Computed values

| Compound | Case | Method | Remark | Estimated asymptotic outward kinetic energy of Ti for an initial recoil energy of 8.224 eV [eV] | Estimated asymptotic outward kinetic energy of Ti for an initial recoil energy of 11.79 eV [eV] |
|---|---|---|---|---|---|
| bare TiN(100) modified by O replacing N (2.8 per square nanometre) | recoil ejection of Ti from the surface, out-of-plane outward kick to Ti, surface bonds 3 Ti-N and 2 Ti-O, 0.22 Å below the highest atom, 0.71 nm² cell, T 0 K | r²SCAN molecular dynamics | not checked against measurements; the free atom's calculated spin isn't the real one's | 0.30 | 3.77 |